Computed values

r2SCAN meta-GGA run on anatase TiO2, vacancy-mediated tungsten diffusion on the titanium sublattice, path: the lowest for long-range travel along one line, charge -2 (remark: a rival form or path lies close; not checked against measurements) finished: migration barrier at a hydrostatic volume change of -1.5% = 2.759 eV, migration barrier at a hydrostatic volume change of +1.5% = 2.686 eV, migration barrier at -2% biaxial strain in the (001) plane = 2.251 eV, migration barrier at +2% biaxial strain in the (001) plane = 3.123 eV, migration barrier at -1% strain under uniaxial stress along [100] in the most favourable orientation = 2.630 eV, migration barrier at +1% strain under uniaxial stress along [100] in the most favourable orientation = 2.821 eV
r2SCAN meta-GGA run on hydrogen interstitial defect in a-In-Zn-O, In/Zn = 1/2, +1 charge, hydroxyl H on an O linked to Zn at 2.04, 2.10, 2.26 Å, next O at 2.21 Å from H (remark: a learned potential made the glass; this method's wavenumbers just missed their lab check) finished: harmonic O-H stretch wavenumber = 3622 cm-1, O-H bond length = 0.973 Å, Bader charge of H = 0.58 e
rev-vdW-DF2 run on substitutional Sb at the Ni site 0.5 Å below the Ni/Si-terminated NiSi(111) surface, shortest axis b, longest axis c (remark: this method missed its lab check on pure metals; a host atom moved far off its site; metastable, as the impurity lies lower away from the site; reference state: metastable, as a structure with a displaced host atom lies over 1 eV lower) finished: segregation energy (from the like site 4.0 Å deep, negative if this site is favored) = -3.39 eV
PBEsol on r²SCAN+rVV10 geometries run on unsupported 5-cation-layer (111) slab cleaved from ferroelectric o-HfO2 (Pca21), polar axis [001], coverage of 4 H2O per 45 Å² on each face, with 1 H⁺ per 45 Å² shifted from the positive face to the negative face (remark: not checked against measurements) finished: surface energy (mean of both faces, relative to the crystal and free H2O at 0 K) = -0.41 J/m², energy relative to the bulk monoclinic (P21/c) phase and free H2O at 0 K = -56.0 meV per cation, energy of the crystal that it was cut from relative to the bulk monoclinic (P21/c) phase = 60.0 meV per cation, energy change from the bare film (per cell, taking up H2O, negative if favorable) = -10.294 eV
RPBE//rev-vdW-DF2 run on reaction HCl* → Cl* + H* on Al/Ni-terminated NiAl(110) precovered with 8.5 O per nm², slab area 0.94 × 10⁻¹⁴ cm² per cell (remark: the surface itself rearranges; the layer rearranges into a higher form than its reference, and a lower one may exist; the barrier may be too high, as the path starts above the reactants' lowest state) finished: reverse activation barrier from the separately adsorbed products = 1.10 eV
r2SCAN meta-GGA run on low-density amorphous InGaZnO4 (5.24 g/cm³), O atom (bonded to 1 In, 1 Ga and 2 Zn; 2.94 Å from the defect) at an O vacancy holding one H (charge -1; as H on metal; the missing O was bonded to 1 Ga and 2 Zn; nearest metals Zn at 1.6 Å, Ga at 1.7 Å, Zn at 2.1 Å, Zn at 2.8 Å and Zn at 3.7 Å) (remark: such values missed their lab check; a learned potential made the glass; it may ionize in a larger cell; metals trap two of the electrons, and in HSE06 such forms are almost never as stable as charge +1; the sign means little, as η is near 1) finished: quadrupole coupling C_Q of ¹⁷O = 3.41 MHz, field-gradient asymmetry η = 0.90
RPBE on rescaled r²SCAN cells run on amorphous Cu50Ta50, without spin (remark: not checked against measurements; a learned potential made the glass) finished: density = 12.93 g/cm³
rev-vdW-DF2//PBE0-D3(BJ) run on the gas-phase reaction TaCp(CO)4 → TaCp(CO)3 + CO (remark: not checked against measurements; a ground state's spin is unsure) finished: reaction enthalpy at 298 K = 231.7 kJ/mol
a mean-field microkinetic model on rev-vdW-DF2 (worse than guessing on published processes) run on ABC-type thermal ALD of Mo on Mo(110) (A = MoO2I2, B = O2, C = CH3OH), doses: 10 Pa for 2 s then 100 Pa for 10 s then 100 Pa for 10 s, with 5 s purges (remark: this model missed its lab check; saturation is unsure, as dense layers rebuild the surface; no growth of Mo, with solid MoO2 favoured; that may be false, as this functional puts deposition too far uphill) finished: net Mo growth per cycle (100 °C) = 0.00 atoms/nm², net Mo growth per cycle (200 °C) = 0.00 atoms/nm², net Mo growth per cycle (300 °C) = 0.00 atoms/nm², net Mo growth per cycle (400 °C) = 0.00 atoms/nm²
ωB97M-V//ωB97X-D3(BJ) run on dissociative electron attachment to gas-phase Y(SiH3)Cl2 yielding Y(SiH3)Cl⁻ + Cl (remark: not checked against measurements) finished: thermochemical threshold energy at 0 K = 3.89 eV
ωB97X-D3(BJ) run on gaseous HfF(NH2)⁺, doublet, cation of: amidofluorohafnium finished: Hf-F distance = 1.841 Å, Hf-N distance = 1.941 Å, F-Hf-N angle = 106 degrees
r²SCAN+rVV10//rev-vdW-DF2 run on the reaction Mo(Cp)* → Mo(cyclo[CCHCHCHCH])* + H* on Si-terminated hexagonal MoSi2(10-11) (remark: the same calculation in rev-vdW-DF2 missed its lab check) finished: activation barrier from the adsorbed reactant = 1.62 eV
HISS run on N dangling bond (backed by three Ga) with added H near the interface of SiO2 on the polar faces of GaN, depth 1.1 Å in the GaN, N-polar (000-1) face against SiO2, interface 2 (remark: one site in one model; a lower structure may be missing; not checked against measurements) finished: passivation reaction energy (negative if exothermic) exchanging atoms with H2 molecules (Fermi level at mid-gap of GaN) = -2.46 eV
rev-vdW-DF2 run on SiClCH3 adsorbed on Si-terminated NiSi2(111) finished: net Bader charge on the adsorbate = 0.05 e, work function change on adsorption (one adsorbate per 1.15 nm²) = 0.00 eV, highest harmonic wavenumber of the adsorbate = 3036 cm-1
r2SCAN meta-GGA run on CaF2 in Fm-3m, no. 225, titanium dopant on a calcium site finished: distance from the Ti atom to its nearest neighbour, F (charge +2) = 1.90 Å, displacement of the Ti atom from the lattice site (charge +2) = 0.25 Å, distance from the Ti atom to its nearest neighbour, F (charge +1) = 2.14 Å, displacement of the Ti atom from the lattice site (charge +1) = 0.00 Å, distance from the Ti atom to its nearest neighbour, F (charge -2) = 2.29 Å, displacement of the Ti atom from the lattice site (charge -2) = 0.31 Å
HSE06+rVV10 on r²SCAN+rVV10 geometries run on one Sb atom on free-standing graphene with a divacancy whose 4 rim atoms are replaced by N (remark: the same calculation in r2SCAN+rVV10 missed its lab check) finished: binding energy (at its deepest site, against the free atom, positive if bound) = 3.62 eV, energy relative to the free atom (at the transition state for passing through) = -0.09 eV, energy relative to an adatom on the pristine sheet (at its deepest site) = -3.43 eV, energy relative to an adatom on the pristine sheet (at the transition state for passing through) = 0.10 eV
LAK run on BiPtTe in P213, no. 198, at the r2SCAN equilibrium geometry (remark: without dispersion, so weakly bound layers or chains may lie too far apart) finished: mean Fermi velocity = 5.94 ×10⁵ m/s
rev-vdW-DF2 run on PO(a) → O(a) + P(a) dissociation step on the Co(0001) facet (remark: not checked against measurements) finished: reaction energy (each species adsorbed separately) = -0.34 eV
harmonic transition-state theory on optB88-vdW//rev-vdW-DF2 run on chlorine transfer from adsorbed SiClOC(CH3)(CHC(CH3)(O)) to the Ru/Si-terminated (110) surface of CsCl-structured RuSi (forming SiOC(CH3)(CHC(CH3)(O))* + Cl*) (remark: the same calculation in rev-vdW-DF2 missed its lab check on barriers) finished: log10 of the forward rate constant in s⁻¹ (200 °C) = 4.0, log10 of the forward rate constant in s⁻¹ (300 °C) = 5.8, log10 of the forward rate constant in s⁻¹ (400 °C) = 7.1, log10 of the backward rate constant in s⁻¹ (300 °C, per site at unit coverages) = 11.4
r²SCAN-D4//PBE0-D3(BJ) run on the gas-phase reaction ZnCl(NEt2) → ZnCl + NEt2 (remark: not checked against measurements) finished: bond dissociation enthalpy at 298 K = 270.3 kJ/mol
HSE06 hybrid DFT run on In,Nb-codoped polar orthorhombic Hf0.5Zr0.5O2 (Pca2₁) with 12.5% In and 12.5% Nb on the cation sites, relaxed lattice parameters and positions (zero stress), one Hf12Zr12In4Nb4O64 SQS, no configurational averaging (remark: not checked against measurements) finished: Hill bulk modulus = 164 GPa, Hill shear modulus = 97 GPa
transition-state theory on r²SCAN+rVV10 run on a-SiO2 (4.1 OH/nm²), tetrakis(dimethylamido)hafnium adsorbed on a full inhibitor layer of butyl(dimethylamino)dimethylsilane (bound by SiMe2(nBu)(NMe2) + H* → SiC6H15* + C2H7N; 2.1 per nm²), 1.45 nm² of surface per supercell (remark: not checked against measurements; one patch of a glass that a learned potential made; the slab has a lower form; with estimated vibrations) finished: Arrhenius activation energy of molecular desorption (250 °C) = 0.72 eV, log10 of the prefactor of molecular desorption in s⁻¹ (250 °C) = 19.1, log10 of the rate constant of molecular desorption in s⁻¹ (150 °C) = 10.5, log10 of the rate constant of molecular desorption in s⁻¹ (250 °C) = 12.2
B2GP-PLYP-D3(BJ)//ωB97X-D3(BJ) run on gas-phase electron-impact dissociative ionization e + Hf(OH)4 → Hf(OH)3⁺ + OH + 2e (remark: not checked against measurements) finished: thermochemical threshold energy at 0 K = 12.07 eV
ωB97M(2)//PBE0-D3(BJ) run on the gas-phase reaction POCl3 + H2O → POCl2(OH) + HCl (remark: not checked against measurements; the barrier from the reactants' complex may be much higher) finished: activation enthalpy at 298 K (one step, from separated reactants) = 157.9 kJ/mol